First-principles data

Ca2Ni3CuSi2 (10-10) [P3m1, No. 156], a half-occupied layer of CaNi2 termination above 2 Si; DFT (r2SCAN); electron work function 3.62 eV
β-manganese(IV) oxide, Mn and O on each other's sites, charge: 0; r2SCAN+U (remark: ends as another defect, in which an exchanged atom lies far from the site that it was given); E_f (close antisite pair) 9.52 eV
LaNbO4 [I41/a], N on O's site; r2SCAN with HSE06 band edges (remark: further charges may be stable); charge-state transition level (2+/3+) referenced to the VBM 1.34 eV; charge-state transition level (2+/3+) under the CBM 4.44 eV; charge-state transition level (0/2+) referenced to the VBM 1.91 eV; charge-state transition level (0/2+) under the CBM 3.87 eV; charge-state transition level (-/0) referenced to the VBM 2.11 eV; charge-state transition level (-/0) under the CBM 3.67 eV
Mg3ZnO4 (010) [Pmmm, No. 47], Mg2O2 termination above MgZnO2, from the bulk band edges; DFT (r2SCAN); ionization potential (IP) 4.78 eV
orthopyroxene magnesium metagermanate, Li substituting for Mg (LiMg), 8c site (0.16, 0.12, 0.51); r2SCAN with HSE06 band edges (remark: further charges may be stable); charge-state transition level (-/0) referenced to the VBM 1.79 eV; charge-state transition level (-/0) under the CBM 3.20 eV
c-indium sesquioxide, Be substituting for In (BeIn); hybrid DFT (HSE06) (remark: the host may rearrange around Be_In(+1)); charge-state transition level (0/+) referenced to the VBM 0.85 eV; charge-state transition level (0/+) under the CBM 1.75 eV
shandite-type Ni3In2S2 (10-11), S termination above Ni2In; DFT (r2SCAN); electron work function 5.29 eV
Cu2ZnSnSeS3 [P1, No. 1], N substituting for S (NS), lattice site 1a (0.11 0.65 0.74), growth environment most favourable for its incorporation; r2SCAN with HSE06 band edges (remark: further charges may be stable); defect formation energy at mid-gap 2.65 eV
CdZn3Se4 (001) [Amm2, No. 38], a half-occupied layer of CdZn termination above Se, from the bulk band edges; hybrid DFT (HSE06); ionization potential (IP) 5.68 eV
V5S8 [C2/m], (11-1) surface, ending in S over S and V; DFT (r2SCAN); E_surf 0.45 J m-2
β-boric oxide, Si substituting for B (SiB); hybrid DFT (HSE06); charge-state transition level (-/+) referenced to the VBM 6.26 eV; charge-state transition level (-/+) under the CBM 4.38 eV
Ag2Ga2Te3S (001) [C2, No. 5], Te termination above Ga, from the bulk band edges; r2SCAN+rVV10; EA 4.44 eV
Y3ONS2 [C2/m], O vacancy; r2SCAN with HSE06 band edges (remark: further charges may be stable); number of unpaired electrons (q = +2) 0.00; number of unpaired electrons (q = +1) 1; number of unpaired electrons (q = 0) 0.00
RbBaTaS4 (100) [Pnma, No. 62], Rb termination above 2 S, S, Ta and BaS; r2SCAN+rVV10; E_surf 0.44 J m-2
FeBe5 [F-43m], (111) surface, ending in Be over Be and Fe; DFT (r2SCAN); electron work function 5.11 eV
Lu0.2In1.8Si2O7 [C2/m, No. 12], random alloy; DFT (r2SCAN); average Lu–O nearest-neighbor distance 2.22 angstrom; average In–O nearest-neighbor distance 2.18 angstrom
SiS1.778Se0.222 [Ibam, No. 72], random alloy; r2SCAN+rVV10; mixing energy 1.9 meV per atom; ΔH_mix/[x(1 − x)] 0.028 eV per shared site; density 2.29 g/cc; unit-cell volume increase over the Vegard value 0.3 %
AgIn5Se8 [P-42m], terbium incorporated on the silver sublattice; hybrid DFT (HSE06) (remark: further charges may be stable; 4f levels left out); charge-state transition level (+/2+) referenced to the VBM 1.12 eV; charge-state transition level (+/2+) under the CBM 0.06 eV; charge-state transition level (0/+) referenced to the VBM 1.17 eV; charge-state transition level (0/+) under the CBM 0.02 eV
Ag2O3 [Fdd2], Co on Ag's site; r2SCAN with HSE06 band edges (remark: further charges may be stable); number of unpaired electrons (q = +1) 3; number of unpaired electrons (q = 0) 2
WRu6Al5 (001) [Cmmm, No. 65], a half-occupied layer of Al termination above 3 Ru; DFT (r2SCAN); electron work function 3.95 eV
KZn2(BO3)Cl2 [R32, No. 155], Li substituting for Zn (LiZn); r2SCAN with HSE06 band edges (remark: further charges may be stable); charge-state transition level (-/0) referenced to the VBM 1.71 eV; charge-state transition level (-/0) under the CBM 3.88 eV
Mg4Ir7As6 (100) [Im-3m, No. 229], As termination above Ir5As4; DFT (r2SCAN); electron work function 4.96 eV
schiavinatoite (NbBO4), (101) facet, BO termination above O; DFT (r2SCAN); E_surf 0.91 J m-2
Y4Zr3O12 (01-1) [P-1, No. 2], O termination above O, O, O and O; DFT (r2SCAN); outward relaxation of surface O atoms relative to the slab center -0.14 angstrom
Tl2HfSe3 [P2_1/m, No. 11], Tl interstitial (Tl_i), in the growth regime where the defect forms most readily; r2SCAN+rVV10 with HSE06 band edges (remark: further charges may be stable); formation energy E_f of the defect with charge +1 for a Fermi level at the top of the valence band 0.89 eV; formation energy E_f of the defect with charge 0 for a Fermi level at the top of the valence band 1.69 eV
InAlN2 [Pmc21]; DFT (r2SCAN); volume per atom 12.8 Å^3/atom
germanium(II) fluoride (211) [Pnma, No. 62], a half-occupied layer of F termination above F, a half-occupied layer of Ge, a half-occupied layer of F and F, from the bulk band edges; r2SCAN+rVV10; ionization potential (IP) 7.70 eV
C8H12MnN10O2 [Cc], (010) surface, ending in H over H, 2 H, C2N (out of C2ON3), N, H, C, CN, H, ON2 (out of C2ON3) and H; r2SCAN+rVV10; outward relaxation of surface H atoms relative to the slab center -0.09 angstrom
AlSiSe3 [P-31m, No. 162], S substituting for Se (SSe), in the growth regime where the defect forms most readily; r2SCAN+rVV10 with HSE06 band edges; defect formation energy at mid-gap 0.19 eV
Ti4Al2CN (10-10) [P-3m1, No. 164], Al (out of Ti2Al) termination above 2 Ti (out of Ti2Al) and CN; DFT (r2SCAN); electron work function 4.04 eV
Sc4CON2 (100) [I4/mmm, No. 139], Sc4CON2 termination above Sc4CON2; DFT (r2SCAN); electron work function 3.29 eV
lithium aluminium amide [P2_1/c, No. 14], Tm substituting for Li (TmLi); hybrid DFT (HSE06) (remark: further charges may be stable; 4f levels left out); charge-state transition level (+/2+) referenced to the VBM 3.46 eV; charge-state transition level (+/2+) under the CBM 1.55 eV; charge-state transition level (0/+) referenced to the VBM 4.92 eV; charge-state transition level (0/+) under the CBM 0.09 eV